Within DFT-r2SCAN, RuPd$_2$Pt$_8$ in C2/m is found to have a field gradient's asymmetry (Ru) of 0.15 and a field gradient Vzz (Pd) of -0.70 ×10²¹ V/m².
Within DFT-r2SCAN, LaYPtAu in Amm2 is found to have a field gradient's asymmetry (La) of 0.65.
Within DFT-r2SCAN, LaCuAuSn$_2$ in P4/nmm is found to have a field gradient's asymmetry (Au) of 0.00, a quadrupole coupling size (Au) of 137 MHz and a highest NQR line (Au) of 68.4 MHz.
Nb$_2$IrZn in Pmmm was studied in DFT-r2SCAN, where its field gradient's asymmetry (Nb) equals 0.20, its field gradient Vzz (Ir) equals -13.2 ×10²¹ V/m² and its field gradient's asymmetry (Ir) equals 0.84.
HfPd$_3$Au$_2$ in Cmmm was studied in DFT-r2SCAN, where its field gradient's asymmetry (Hf) equals 0.03, its field gradient Vzz (Au) equals -10.9 ×10²¹ V/m² and its field gradient's asymmetry (Au) equals 0.04.
Ba2Pd6AuP in C2/m was studied in DFT-r2SCAN, where its field gradient's asymmetry (Ba) equals 0.27, its field gradient Vzz (Au) equals -48.0 ×10²¹ V/m² and its field gradient's asymmetry (Au) equals 0.22.
Bi$_2$Hg$_3$S$_2$Cl$_8$ in C2/m was studied in r²SCAN+rVV10, where its field gradient's asymmetry (Bi) equals 0.24.
Hf$_3$Rh$_2$Au$_3$ in P$\bar{6}$2m was studied in DFT-r2SCAN, where its field gradient's asymmetry (Hf) equals 0.08.
Within DFT-r2SCAN, MoCr$_2$Ir$_5$ in Fmm2 is found to have a field gradient's asymmetry (Mo) of 0.22.
Within DFT-r2SCAN, YFeIrGe$_2$ in I$\bar{4}$m2 is found to have a field gradient's asymmetry (Fe) of 0.21, a field gradient Vzz (Ir) of 2.34 ×10²¹ V/m² and a field gradient's asymmetry (Ir) of 0.14.
CuOsF6 in P-31c was studied in r²SCAN+U, where its field gradient's asymmetry (Cu) equals 0.00, its field gradient Vzz (Os) equals 2.35 ×10²¹ V/m² and its field gradient's asymmetry (Os) equals 0.00.
VAu$_3$Al in P$\bar{1}$ was studied in DFT-r2SCAN, where its field gradient's asymmetry (V) equals 0.20.
Sr2HgO2At2 in C2/m was studied in r²SCAN+rVV10, where its field gradient's asymmetry (At) equals 0.04.
Y$_2$Ni$_2$Pt$_5$Zn in P4/mbm was studied in DFT-r2SCAN, where its field gradient's asymmetry (Ni) equals 0.06.
Pd$_2$Pt$_4$Cu in C2/m was studied in DFT-r2SCAN, where its field gradient's asymmetry (Pd) equals 0.02.
TlOsOBr$_4$ in C2/m was studied in r²SCAN+rVV10, where its field gradient's asymmetry (Tl) equals 0.17, its field gradient Vzz (Os) equals -16.7 ×10²¹ V/m², its field gradient's asymmetry (Os) equals 0.22, its quadrupole coupling size (Os) equals 348 MHz and its highest NQR line (Os) equals 175 MHz.
PdPt$_2$Te$_4$ in C2/m was studied in DFT-r2SCAN, where its field gradient's asymmetry (Pd) equals 0.36, its field gradient Vzz (Pt) equals 4.52 ×10²¹ V/m² and its field gradient's asymmetry (Pt) equals 0.43.
Within DFT-r2SCAN, SrPt$_2$AlSn in P2$_1$/m is found to have a field gradient's asymmetry (Sn) of 0.28.
Pt2MnAl in I4/mmm was studied in DFT-r2SCAN, where its field gradient's asymmetry (Al) equals 0.00, its quadrupole coupling size (Al) equals 0.147 MHz and its highest NQR line (Al) equals 0.044 MHz.
Within DFT-r2SCAN, Nb$_{14}$WAu in Cmmm is found to have a field gradient's asymmetry (W) of 0.09, a field gradient Vzz (Au) of -8.37 ×10²¹ V/m², a field gradient's asymmetry (Au) of 0.39, a quadrupole coupling size (Au) of 111 MHz and a highest NQR line (Au) of 56.7 MHz.
Ba$_8$RhAu$_2$Sn in P2/m was studied in DFT-r2SCAN, where its field gradient's asymmetry (Rh) equals 0.20, its field gradient Vzz (Au) equals 5.62 ×10²¹ V/m², its field gradient's asymmetry (Au) equals 0.90, its quadrupole coupling size (Au) equals 74.3 MHz and its highest NQR line (Au) equals 41.9 MHz.
Within DFT-r2SCAN, Y$_3$Ir$_3$In$_2$Sn in Amm2 is found to have a field gradient's asymmetry (Sn) of 0.21.
Fe$_3$CoPt$_6$ in P2$_1$/m was studied in DFT-r2SCAN, where its field gradient's asymmetry (Co) equals 0.06.
Within DFT-r2SCAN, NiRuPt$_6$ in C2/m is found to have a field gradient's asymmetry (Ru) of 0.16.
FrAuBr$_3$ in I4/mmm was studied in r²SCAN+rVV10, where its field gradient's asymmetry (Fr) equals 0.00.
CaLaSb in I4/mmm was studied in r²SCAN+rVV10, where its field gradient's asymmetry (La) equals 0.00 and its field gradient's asymmetry (Sb) equals 0.00.
TlAuHfTe$_3$ in P2$_1$/m was studied in r²SCAN+rVV10, where its field gradient's asymmetry (Hf) equals 0.14.
Within DFT-r2SCAN, La4Zn in I4/mmm is found to have a field gradient's asymmetry (Zn) of 0.00.
Within DFT-r2SCAN, VNiRhPt in I$\bar{4}$m2 is found to have a field gradient's asymmetry (V) of 0.15.
Within DFT-r2SCAN, Pd$_4$Pt$_4$Te in I4/mmm is found to have a field gradient's asymmetry (Pd) of 0.23, a field gradient Vzz (Pt) of 9.37 ×10²¹ V/m² and a field gradient's asymmetry (Pt) of 0.31.
Within DFT-r2SCAN, Ca$_5$Ag$_2$Au$_2$ in Cmce is found to have a field gradient's asymmetry (Ag) of 0.10, a field gradient Vzz (Au) of -11.9 ×10²¹ V/m², a field gradient's asymmetry (Au) of 0.04, a quadrupole coupling size (Au) of 158 MHz and a highest NQR line (Au) of 78.9 MHz.
Within DFT-r2SCAN, W$_2$IrB$_2$ in Immm is found to have a field gradient's asymmetry (B) of 0.17.